Computed values

HSE06 ΔSCF on r²SCAN geometries run on amorphous In-Ga-Zn-O (In:Ga:Zn = 3:2:1), Ga atom (with a share of the trapped electrons; neighbours O at 1.87, 1.91 and 1.98 Å; nearest metal In at 2.68 Å; 1.53 Å from the defect) at an O vacancy (charge 0; the missing O was bonded to 2 In, 1 Ga and 1 Zn; nearest metals Ga at 1.5 Å, In at 2.1 Å, In at 2.6 Å, Zn at 2.9 Å and Zn at 3.0 Å) (remark: not checked against measurements; a learned potential made the glass) finished: Ga 2p BE shift vs. mean Ga BE of the defect-free film = -0.55 eV
PBEsol on HSE06 geometries run on wurtzite zinc monoxide in P6_3mc, #186, Mg-Ag pair (Mg_Zn–Ag_Zn), charge +1, spin 1, about C1 symmetry, nucleus: Ag with 4 O at 2.08 to 2.13 Å, part of the defect and with the most spin finished: integrated spin magnetization in the atom's Voronoi volume = 0.500 electrons
HSE06 run on α-aluminum(III) oxide, Zn-F pair (Zn_Al–F_O), ground-state structure at each charge state q (remark: not checked against measurements) finished: (+/0) level relative to the valence band maximum = 0.56 eV, rate of change with pressure of ET − EV for the (+1/0) level = -7 meV/GPa, pressure dependence of the (+1/0) level depth below EC, d(EC − ET)/dP = 58 meV/GPa
r²SCAN on HSE06 geometries run on monoclinic ZrO2 in P21/c, Ca on Zr's site next to Ta on Zr's site, charge 0, spin 1/2, about C1 symmetry, nucleus: Ca with 7 O at 2.25 to 2.41 Å, part of the defect, 2.28 Å from the atom with the most spin (remark: this charge is never the stable one) finished: CQ(⁴³Ca) = 1.54 MHz, integrated spin magnetization in the atom's Voronoi volume = -0.003 electrons
HSE06 on r²SCAN geometries run on amorphous In-Ga mixed oxide with a molar In-to-Ga ratio of 1:2, O atom (bonded to 3 Ga; to 1 In and 3 Ga without the defect; 2.48 Å from the defect) at an O vacancy holding two H (charge 0; as two H on metals; the missing O was bonded to 3 Ga; nearest metals Ga at 1.9 Å, Ga at 2.3 Å, Ga at 2.7 Å, Ga at 3.0 Å and Ga at 3.3 Å) (remark: such values missed their lab check; a learned potential made the glass; includes a lasting rearrangement of the glass) finished: ¹⁷O NMR quadrupolar coupling parameter C_Q = 4.55 MHz
RPBE run on interstitial B atom at the TiN(111)/C54-TiSi2(001) coincidence interface with N termination on the TiN side, 1 solute atom/1.38 nm², supercell matching 7:19 surface cells, rotation θ = 4.2°, ε(TiN) = -3.1%, -3.6%, with a < b < c (remark: not checked against measurements; an idealized interface, with no sites tried inside the TiN) finished: segregation energy for the energetically preferred site, interstitial solute in bulk TiSi2 as reference (negative = stable segregation) = -0.74 eV
ωB97M-V//ωB97X-D3(BJ) run on the gas-phase ligand exchange Pt(CH3)2(cod) + SiH(CH3)3 → PtH(CH3)(cod) + Si(CH3)4, cod: 1,5-cyclooctadiene finished: Eckart tunneling correction factor for the highest transition state at 100 °C = 1, Eckart tunneling correction factor for the highest transition state at 200 °C = 1, Eckart tunneling correction factor for the highest transition state at 300 °C = 1, Eckart tunneling correction factor for the highest transition state at 400 °C = 1
DD-r²SCAN run on B1 magnesium monoxide, interstitial H, total magnetization (μB): 0 for q = +1, 1 for q = 0 (remark: one charge is never the lowest (negative U); such values missed their lab check) finished: relaxation energy in charge state +1, from the equilibrium geometry of charge state 0 = 4.32 eV
r2SCAN run on amorphous In-Ga-Zn oxide (In:Ga:Zn = 1:4:1), Ga atom (bonded to 4 O; 3.82 Å from the defect) at an O vacancy (charge 0; the missing O was bonded to 3 Ga; nearest metals Ga at 1.2 Å, Ga at 1.7 Å, Ga at 3.0 Å, Zn at 3.1 Å and Ga at 3.5 Å) (remark: such values missed their lab check; a learned potential made the glass) finished: ⁷¹Ga quadrupole coupling constant (C_Q) = 20.6 MHz, EFG tensor asymmetry = 0.45
r2SCAN run on amorphous In-Ga-Zn-O (In:Ga:Zn = 1:2:1), O atom (bonded to 1 In and 2 Ga; 3.63 Å from the defect) at interstitial H (charge +1; as a hydroxyl; nearest metals Ga at 2.3 Å, Ga at 2.6 Å, In at 2.7 Å, Ga at 2.8 Å and In at 3.0 Å) (remark: not checked against measurements; a learned potential made the glass; without the cell's charged background, about 0.2 eV higher per unit of positive charge; with the core hole its sign may differ) finished: initial-state contribution to the O 1s binding energy shift from the average over O atoms in the defect-free film = -0.06 eV, initial-state ΔBE(O 1s) vs. the same atom without the defect = 0.10 eV
harmonic transition-state theory on optB88-vdW//rev-vdW-DF2 run on the reaction Si2H6* → SiH3SiH2* + H* on Si-terminated TaSi2(10-12) precovered with 9.2 Cl per nm², 1.53 nm² cell (remark: the same calculation in rev-vdW-DF2 missed its lab check on clean surfaces' barriers; the surface itself rearranges; the layer rearranges into a lower form than its reference; it may split as it lands; the layer has a lower arrangement that the search missed; counts from the reactant's rearranged layer; the top may be too high, as its layer is in a higher form than the reactant's; may include a further rebuilding of the surface; the layer is metastable; no saddle was found on the path) finished: log10 of the rate constant of the forward reaction in s⁻¹ at 200 °C = -9.1, log10 of the rate constant of the forward reaction in s⁻¹ at 300 °C = -5.7, log10 of the rate constant of the forward reaction in s⁻¹ at 400 °C = -3.3
detailed balance with unit sticking on optB88-vdW//rev-vdW-DF2 run on HI on Al-terminated D0₂₃-ZrAl3(110) (remark: the same calculation in rev-vdW-DF2 missed its lab check on binding energies; some starts fell apart, so it may be short-lived) finished: log10(kd/s⁻¹) for desorption at 200 °C = 10.5, log10(kd/s⁻¹) for desorption at 300 °C = 11.2, log10(kd/s⁻¹) for desorption at 400 °C = 11.6
r2SCAN run on antipolar orthorhombic (Pbca) ZrO2 with Ba on 3.12% of the cation sites and W on 3.12% of the cation sites, stress-free, one quasi-random Zr30BaWO64 cell (remark: not checked against measurements) finished: smallest of the three pseudocubic lattice parameters = 5.067 angstrom, intermediate edge length of the pseudocubic cell = 5.120 angstrom, length of the longest pseudocubic cell edge = 5.283 angstrom
rev-vdW-DF2 on r²SCAN+rVV10 geometries run on amorphous SiOCN containing 11 atomic percent hydrogen (modeled as Si40O40N18C10H14), reaction Si-C + CH3OH → Si-OCH3 + H-C of one molecule with one Si-C bond, at a representative 1.86 Å Si–C bond, attacked Si coordinated by 2 O, 1 N and 1 C, leaving C by 2 H and 2 Si at 109°, 110° and 112° to the bond (remark: the same calculation in r2SCAN+rVV10 missed its lab check on reaction energies; the glass is a bond-switching model; other bonds change too) finished: product-state energy with the free molecule plus empty glass as the zero of energy (negative = more stable) = 1.46 eV
LAK on r²SCAN geometries run on amorphous Ga-Zn mixed oxide with a molar Ga-to-Zn ratio of 5:1, Ga atom (neighbours O at 1.82, 1.87, 1.94 and 1.97 Å; nearest metal Ga at 2.84 Å; 1.64 Å from the defect) at an O vacancy with one H 2.3 Å away (charge 0; as H on metal; the missing O was bonded to 3 Ga; the metals nearest to the vacant site are Ga at 1.6 Å, Ga at 1.7 Å, Ga at 1.9 Å, Zn at 3.2 Å and Ga at 3.3 Å) (remark: a learned potential made the glass; this form is never the stable one in HSE06) finished: spin-up minus spin-down s-electron count in the atomic PAW sphere = 0.034 electrons, on-site p spin magnetisation within the PAW radius = 0.034 electrons, nd↑ − nd↓ in the atom's PAW sphere = 0.013 electrons
optB88-vdW//rev-vdW-DF2 run on splitting of surface-bound HfNI2 into surface-bound HfI2 and one nitrogen adatom on the hafnium/nitrogen-terminated (100) face of HfN (remark: the same calculation in rev-vdW-DF2 missed its lab check) finished: ETS − EIS, with the adsorbed reactant as initial state = 3.09 eV
rev-vdW-DF2 run on reaction Ta(NH3)Cp(CO)2* → Ta(NH2)Cp(CO)2* + H* on N-terminated ε-TaN(10-11) finished: dTS(N-H), breaking bond = 1.36 angstrom, ν‡ (magnitude of the imaginary frequency, fixed slab) = 1419 cm-1, q_ads(TS), net Bader charge = -1.15 e, zero-point energy contribution to the forward activation barrier = -0.15 eV
LAK ΔSCF on r²SCAN geometries run on InGaZnO4 in the amorphous phase, O atom (of those within 4 Å) whose 1s level changes most at an O vacancy holding one H (charge -1; with two electrons trapped on metals) (remark: not checked against measurements; a learned potential made the glass; most sites may ionize in a larger cell; some sites aren't minima in HSE06; some sites include a lasting rearrangement of the glass; most sites are probably less stable than at charge +1) finished: O 1s XPS BE shift variability between sites (1 SD, n = 66) = 0.48 eV
transition-state theory on RPBE//r²SCAN+rVV10 run on bare anatase TiO2(101), reaction SiCl4 → SiCl3* + Cl* (dissociative adsorption), lateral cell size 1.16 nm² (remark: r2SCAN+rVV10 missed its lab check on barriers; a barrierless path may exist) finished: common logarithm of the reaction rate in s⁻¹ per open site under 1 Torr of reactant gas at 100 °C = -10.8, common logarithm of the reaction rate in s⁻¹ per open site under 1 Torr of reactant gas at 200 °C = -8.3, common logarithm of the reaction rate in s⁻¹ per open site under 1 Torr of reactant gas at 300 °C = -6.7, common logarithm of the reaction rate in s⁻¹ per open site under 1 Torr of reactant gas at 400 °C = -5.5
transition-state theory on PBEsol run on lone Si ad-atom on Rh(111) (remark: the same calculation in r2SCAN+rVV10 missed its lab check on barriers) finished: single-path hopping rate in the most favourable direction at 25 °C = 2.2e+07 s⁻¹, single-path hopping rate in the most favourable direction at 100 °C = 2.6e+08 s⁻¹, single-path hopping rate in the most favourable direction at 250 °C = 4.5e+09 s⁻¹, single-path hopping rate in the most favourable direction at 400 °C = 2.2e+10 s⁻¹
harmonic transition-state theory on r²SCAN+rVV10//rev-vdW-DF2 run on reaction H2* → 2 H* on Si-terminated IrSi(011) (axes b < a < c) precovered with 15.3 Si per nm², lateral cell area: 1.57 nm² (remark: the same calculation in rev-vdW-DF2 missed its lab check on clean surfaces' barriers; the surface itself rearranges; the layer is metastable) finished: log10 kb (s⁻¹ per site, unit coverages) at 300 °C = -6.6
optB86b-vdW on r²SCAN geometries run on tungsten hemicarbide (W2C) in P-31m, #162, Pd on the C site, most stable of the symmetry-inequivalent sites, chemical-potential limits from the pure elements or the onset of spontaneous vacancies, other compounds neglected (remark: not checked against measurements) finished: Pd impurity formation energy in the W-rich limit, referenced to bulk Pd = 4.66 eV, Pd impurity formation energy in the C-rich limit, referenced to bulk Pd = 4.81 eV
r²SCAN+rVV10 run on supported Re cluster of 4 atoms on α-SiO2(101) (cristobalite) with 4.9 single SiOH/nm², not reacted with the substrate (remark: this method missed its lab check; may include a change of the surface itself; rests on an intact structure that is metastable against reacting with the surface; the flat form isn't level) finished: ΔE(upright or heaped − flat-lying) = -0.29 eV
PBEsol ΔSCF on HSE06 geometries run on orthorhombic Hf0.5Zr0.5O2(100) on amorphous SiO2, O atom (bonded to 1 Si at 1.64 Å, 1 Hf at 2.15 Å and 1 Zr at 2.21 Å; 3.0 Å from the defect's centre; 0.1 Å into the orthorhombic Hf0.5Zr0.5O2 from the interface) at an O vacancy with added F (charge +1; 0.7 Å into the orthorhombic Hf0.5Zr0.5O2 from the interface) in a stack (remark: atoms' shifts narrowly missed their lab check; one small model of the interface; the alloy is an ordered stand-in) finished: O 1s core-level binding-energy shift relative to the mean line inside the defect-free orthorhombic Hf0.5Zr0.5O2 = 0.79 eV, initial-state contribution to the O 1s core-level shift, referenced to the mean line in defect-free orthorhombic Hf0.5Zr0.5O2 = 0.15 eV, final-state binding-energy shift ΔE_final of O 1s w.r.t. the interior average of defect-free o-phase Hf0.5Zr0.5O2 = 0.64 eV
RPBE ΔSCF on r²SCAN+rVV10 geometries run on bare (100) face of TiN, Cl atom (bonded to W) of intact adsorbed WCl5, surface concentration Γ = 0.86 nm⁻² (remark: not checked against measurements; a charge-transfer final state, so the main line may lie higher) finished: Cl 2p3/2 binding energy shift relative to Cl bonded to H in gas-phase HCl (work function of the adsorbate-free surface added) = -6.97 eV
r2SCAN run on amorphous Ga-Zn mixed oxide with a molar Ga-to-Zn ratio of 1:2, O atom (bonded to 1 Ga and 3 Zn; 3.09 Å from the defect) at interstitial H (charge -1; as H on metal; nearest metals Zn at 1.6 Å, Zn at 1.6 Å, Ga at 3.0 Å, Zn at 3.5 Å and Zn at 3.6 Å) (remark: such values missed their lab check; a learned potential made the glass; usually not the lowest form at this charge; includes a lasting rearrangement of the glass) finished: ¹⁷O NMR quadrupolar coupling parameter C_Q = -2.58 MHz, EFG tensor asymmetry = 0.15
r²SCAN+rVV10 run on a 3-atom Ta cluster on bare RuO2(110), lowest form found, including any reaction with the surface (remark: this method missed its lab check; an atom lies within the surface; it reacts with the surface, and a lower structure may well be missing; the slab's magnetism may be an artefact) finished: Eb/n relative to isolated adatoms (positive = attractive) = -0.47 eV
ωB97M-V//ωB97X-D3(BJ) run on gas-phase reaction MoOCl3 + (CH3)3CNH2 → MoO((CH3)3CNH)Cl2 + HCl (remark: this method missed its lab check on activation energies) finished: enthalpy of activation at 298 K (doublet pathway, from separated reactants) = 17.3 kJ/mol
B3LYP-D4/C-PCM run on first transition state in SiGe etching by aqueous HF with H3O⁺, modeled as Si-Ge bond breaking in the Si(GeH3)2(OH)-GeH3 cluster, 3 further explicit waters, etchant at 1 mol/L, its parts already together, associative path; at this point: Si-F forms and H transfer finished: Si–Ge distance to the leaving group = 2.389 angstrom, modulus of the imaginary frequency ωi = 185 cm-1, d(Si–F) of the forming bond = 2.289 angstrom, ∠(forming bond, bond to LG) = 81 °
r2SCAN run on niobium disilicide (NbSi2) in P6_222, #180, vacancy-mediated Y diffusion, on the Nb sublattice, in a pair with one Nb vacancy finished: Bader charge on Y in the most stable configuration = 1.39 e, magnetic moment of Y in the lowest-energy state = 0 Bohr magnetons, relaxation volume in the lowest-energy state = 7.1 Å^3, nearest yttrium-silicon separation in the lowest-energy state = 2.70 angstrom, nearest yttrium-niobium separation in the lowest-energy state = 3.23 angstrom
r2SCAN run on amorphous TaB2 with one added Sn atom, seeded in the largest open-volume sites and relaxed, site-averaged (remark: a learned potential made the glass) finished: Bader effective charge of Sn at its stable site, positive for electron loss = 0.33 e, atoms-in-molecules (AIM) volume of Sn at its stable site = 16.8 Å^3, magnetic moment of Sn at rest = 0 Bohr magnetons, separation of the tin atom from its closest neighbor in the relaxed state = 2.30 angstrom
BEEF-vdW on rev-vdW-DF2 geometries run on adsorbate-free Ir(111) surface, ordered monolayer of the carboxylic acid C11H5F17O2 (R-COOH → RCOO* + ½ H2, R = 1H,1H,2H,2H-perfluorodecyl), molecular coverage 2.24 nm⁻², 1 per periodic cell (remark: this kind of calculation missed its lab check; such changes were mostly too negative) finished: Φ_coated − Φ_uncoated = -0.91 eV